{"compound": "V3SiC", "space_group": "Cmcm", "system": "dilute Au solute", "method": "DFT (r2SCAN)", "solution energy of Au on the Si site [eV]": 0.64, "enthalpy of solution of Au substituting for Si at the solubility limit [eV]": 0.73, "misfit volume of substitutional gold on the silicon sublattice [Å3]": 6.9}